Calculated properties

clean Si(100)-p(2×2) with buckled dimers, Cl atom (bonded to P; one of 3 alike) of intact adsorbed PCl3, adsorption density 0.85 nm⁻² by HSE06 ΔSCF on r2SCAN+rVV10 geometries (remark: not checked against measurements; at best metastable, as a reacted form is lower; less sure, as electrons probably drifted into a level that the hole pulls down) → core-level Cl 2p3/2 binding-energy shift (relative to Cl bonded to P in gaseous PCl3) -1.07 eV
clean Ru(0001) surface, Cl atom (in C3H7Cl2Si; bonded to Si, and to Ru of the surface; one of 2 alike) of reacted Si(nPr)Cl3 (split into C3H7Cl2Si (on Ru) and Cl (on Ru)), adsorption density 0.99 nm⁻² by r2SCAN ΔSCF on r2SCAN+rVV10 geometries (remark: not checked against measurements; other products may be lower) → core-level Cl 2p3/2 binding-energy shift (relative to Cl bonded to Si in gaseous Si(nPr)Cl3, after adding the adsorbate-free surface's work function) -1.96 eV, initial-state part of the Cl 2p3/2 shift (relative to Cl bonded to Si in gaseous Si(nPr)Cl3, after adding the adsorbate-free surface's work function) 0.91 eV, final-state (screening) part of the Cl 2p3/2 shift (relative to Cl bonded to Si in gaseous Si(nPr)Cl3, after adding the adsorbate-free surface's work function) -2.87 eV
am-SiO2 with a surface OH concentration of 4.1 per nm², Cl atom (in AlCl; bonded to Al) of the adsorbed product of the step O-H* + O-AlMeCl* → (O)2AlCl* + CH4 (earlier: AlMe2Cl monomer binds at O-H and loses Me as CH4), adsorption density 0.69 nm⁻² by PBEsol ΔSCF on r2SCAN+rVV10 geometries (remark: not checked against measurements; one small patch, and a learned potential made the glass; the surface is metastable, as it has a lower form; the product may have lower forms) → core-level Cl 2p3/2 binding-energy shift (relative to Cl bonded to Al in gaseous AlMe2Cl) -0.43 eV
hydroxyl-covered monoclinic HfO2(-111) with OH densities of 2.3 nm⁻² (terminal) and 2.3 nm⁻² (bridging), Cl atom (bonded to Si, and to Hf of the surface; one of 3 alike) of intact adsorbed Si2Cl6, adsorption density 0.76 nm⁻² by r2SCAN ΔSCF on r2SCAN+rVV10 geometries (remark: not checked against measurements; partly dissociated, with a bond stretched by over 18%; at best metastable, as a reacted form is lower) → core-level Cl 2p3/2 binding-energy shift (relative to Cl bonded to Si in gaseous Si2Cl6) -2.88 eV, initial-state part of the Cl 2p3/2 shift (relative to Cl bonded to Si in gaseous Si2Cl6) -1.36 eV, final-state (screening) part of the Cl 2p3/2 shift (relative to Cl bonded to Si in gaseous Si2Cl6) -1.52 eV
clean α-Al2O3(0001) slab, Cl atom (bonded to Si, and to Al of the surface; one of 2 alike) of intact adsorbed Si2Cl6, adsorption density 0.73 nm⁻² by PBEsol ΔSCF on r2SCAN+rVV10 geometries (remark: not checked against measurements; at best metastable, as a reacted form is lower) → core-level Cl 2p3/2 binding-energy shift (relative to Cl bonded to Si in gaseous Si2Cl6) 0.09 eV
Ir(111), with a quarter layer of O in fcc hollows (2×2), Cl atom (bonded to Ir of the surface) of reacted HCl (split into Cl (on Ir) and H (on Ir)), coverage 0.98 per nm² by PBEsol ΔSCF on r2SCAN+rVV10 geometries (remark: not checked against measurements; other products may be lower) → core-level Cl 2p3/2 binding-energy shift (relative to Cl bonded to H in gaseous HCl, after adding the adsorbate-free surface's work function) -4.64 eV
clean Mo(110) surface, Cl atom (bonded to 3 Mo of the surface) of reacted HfCp2Cl2 (split into C10H9ClHf (on Mo), H (on Mo) and Cl (on Mo)), adsorption density 0.89 nm⁻² by r2SCAN ΔSCF on r2SCAN+rVV10 geometries (remark: not checked against measurements; other products may be lower) → core-level Cl 2p3/2 binding-energy shift (relative to Cl bonded to Hf in gaseous HfCp2Cl2, after adding the adsorbate-free surface's work function) -0.20 eV, initial-state part of the Cl 2p3/2 shift (relative to Cl bonded to Hf in gaseous HfCp2Cl2, after adding the adsorbate-free surface's work function) 2.44 eV, final-state (screening) part of the Cl 2p3/2 shift (relative to Cl bonded to Hf in gaseous HfCp2Cl2, after adding the adsorbate-free surface's work function) -2.64 eV